Simulation summary

Crystal & Symmetry & System & Method & Remark & Result \\
\hline
Au1 F4 Pd1 & C2/c & (0 1 0) slab, outermost layer a half layer of Au, subsurface 2 F & r²SCAN & - & work function φ 7.43 eV \\
YTiRuSi2 & I-4m2 & (001) surface, ending in Y over Si and, on the other side, ending in Si over TiRu & r²SCAN & - & average surface energy of the two slab faces 2.07 J/m2; tensile surface stress averaged over both faces and all in-plane directions 0.1 N/m \\
mercury(II) iodide nitrate & Pnma & - & r2SCAN+rVV10 & - & layer exfoliation energy 12.7 meV/Å^2; exfoliation energy per atom 40 meV/atom; ionization potential of the 2D sheet 6.85 eV \\
InAlTe3 & Cc & In vacancy & HSE & - & trap level E$_{t}$ − E$_{v}$ (2−/3−) 1.25 eV; trap depth E$_{c}$ − E$_{t}$ (2−/3−) 0.35 eV \\
B2 Fe1 Mo1 W1 & Imm2 & (0 1 1) slab, outermost layer MoB, subsurface WB and, on the other side, outermost layer Fe, subsurface WB & r²SCAN & - & average surface energy of the two slab faces 3.45 J/m2; tensile surface stress averaged over both faces and all in-plane directions 2.7 N/m \\
diamond-cubic carbon & - & diffusion of interstitial Mn, neutral charge state, unpaired electrons: 1 & r²SCAN & If the spin changes on the way, to 3 unpaired electrons, the barrier in r2SCAN could be as low as 1.38 eV; If the spin changes on the way, to 3 unpaired electrons, the barrier in HSE06 could be as low as 0.82 eV & three-dimensional diffusion barrier 1.73 eV \\
BaHI3O9 & P21/c & K on Ba's site & r2SCAN with HSE06 band edges & - & emission linewidth at room temperature for electron capture by the 0 charge state 0.75 eV \\
potassium lead sulfate & R$\bar{3}$m & N replacing O, site 6c at 0 0 0.33 & HSE & - & trap level E$_{t}$ − E$_{v}$ (2+/+) 1.53 eV; trap depth E$_{c}$ − E$_{t}$ (2+/+) 4.54 eV; trap level E$_{t}$ − E$_{v}$ (+/0) 1.84 eV; donor ionization energy (+/0) 4.22 eV; acceptor ionization energy (0/−) 2.04 eV; trap depth E$_{c}$ − E$_{t}$ (0/−) 4.02 eV \\
hexagonal lanthanum oxide & - & Si–vacancy complex ($\mathrm{Si_{La}}$–$\mathrm{v_{La}}$) & HSE & the host may rearrange around Si_La–v_La(-4); Si_La–v_La(-4) may not be converged; Si_La–v_La can rearrange into a lower defect & trap level E$_{t}$ − E$_{v}$ (2−/4−) 4.87 eV; trap depth E$_{c}$ − E$_{t}$ (2−/4−) 0.43 eV \\
MgHgZn2Se4 & I-42m & (001) surface, ending in half a plane of Zn over 2 Se & r2SCAN+rVV10 & - & mean tensile surface stress (τ$_{11}$ + τ$_{22}$)/2 -0.2 N/m \\
calcium magnesium silicide & Pnma & missing Si atom & r2SCAN with HSE06 band edges & further charges may be stable & trap level E$_{t}$ − E$_{v}$ (2+/+) 0.24 eV; trap depth E$_{c}$ − E$_{t}$ (2+/+) 0.05 eV; trap level E$_{t}$ − E$_{v}$ (+/0) 0.28 eV; donor ionization energy (+/0) 0.01 eV \\
MgZnSe2 & P3m1 & Al on Mg's site & r2SCAN+rVV10 with HSE06 band edges & - & trap level E$_{t}$ − E$_{v}$ (+/0) 2.74 eV; donor ionization energy (+/0) 0.03 eV \\
Lu3Al5O12 & Ia-3d & F on O's site & r2SCAN with HSE06 band edges & further charges may be stable & number of unpaired electrons in the +1 charge state 0.00; number of unpaired electrons in the 0 charge state 1 \\
Ba1 Cl4 Zn1 & Pbcn & (0 1 0) slab, outermost layer 2 Cl, subsurface Ba, from the bulk band edges & r2SCAN+rVV10 & - & EA 2.29 eV \\
Cu2GaAlSe4 & I-42m & F on Se's site, in the growth that favours it most & r2SCAN with HSE06 band edges & - & formation energy (charge +1, Fermi level at VBM) 1.51 eV; formation energy (charge 0, Fermi level at VBM) 2.35 eV; formation energy (charge -1, Fermi level at VBM) 3.32 eV \\
ordered Mg$_{0.5}$Hg$_{0.25}$Zn$_{0.25}$Se & I$\bar{4}$2m & (1 0 2) slab, outermost layer Mg$_{2}$HgZnSe$_{4}$, subsurface Mg$_{2}$HgZnSe$_{4}$ & r2SCAN+rVV10 & - & mean tensile surface stress (τ$_{11}$ + τ$_{22}$)/2 0.2 N/m \\
ordered Hg$_{0.5}$Cd$_{0.5}$Se$_{0.5}$S$_{0.5}$ & R3m & F replacing S, in the growth that favours it most & r2SCAN+rVV10 with HSE06 band edges & - & formation energy for E$_{F}$ in the middle of the band gap 0.84 eV \\
sapphire (alumina) & - & Ga–vacancy complex ($\mathrm{Ga_{Al}}$–$\mathrm{v_{O}}$) & HSE & some electrons of Ga_Al(-2) may be the host's own & pairing energy (energy released on pairing) for Fermi energy at the conduction band edge 1.35 eV \\
Al2 As2 Ca1 O7 & R32 & (0001) slab, outermost layer a half layer of Ca, subsurface 3 O, from the bulk band edges & r²SCAN & - & ionization energy 5.52 eV \\
ordered Mg$_{0.5}$Hg$_{0.25}$Zn$_{0.25}$S & I$\bar{4}$2m & missing Hg atom, in the growth that favours it most & r2SCAN with HSE06 band edges & - & formation energy (charge +4, Fermi level at VBM) 1.20 eV; formation energy (charge +3, Fermi level at VBM) 1.06 eV; formation energy (charge +2, Fermi level at VBM) 1.15 eV; formation energy (charge 0, Fermi level at VBM) 3.19 eV; formation energy (charge -1, Fermi level at VBM) 3.54 eV; formation energy (charge -2, Fermi level at VBM) 5.16 eV \\
Cl2 O3 Te1 Zn2 & Pccn & - & r2SCAN+rVV10 & - & out-of-plane distance between a layer's outermost nuclei 6.15 Å; d$_{interlayer}$ (bulk) 7.68 Å; shortest interatomic distance between layers 3.12 Å \\
NaCl-type calcium selenide & - & F replacing Se & DD-RSH-CAM & - & trap level E$_{t}$ − E$_{v}$ (+/0) 3.21 eV; donor ionization energy (+/0) 0.39 eV \\
M-type gadolinium tantalate & - & neutral missing O atom, site 8f at 0.24 0.47 0.21, O-rich & r²SCAN & - & ΔE$_{f}$ 6.35 eV \\
Cd4Te3Se & R3m & Te on Cd's site, site 3a at 0 0 0.74 & HSE & further charges may be stable & trap level E$_{t}$ − E$_{v}$ (2+/+) 0.15 eV; trap depth E$_{c}$ − E$_{t}$ (2+/+) 1.04 eV; trap level E$_{t}$ − E$_{v}$ (+/0) 0.42 eV; donor ionization energy (+/0) 0.77 eV; trap level E$_{t}$ − E$_{v}$ (0/2−) 1.15 eV; trap depth E$_{c}$ − E$_{t}$ (0/2−) 0.04 eV \\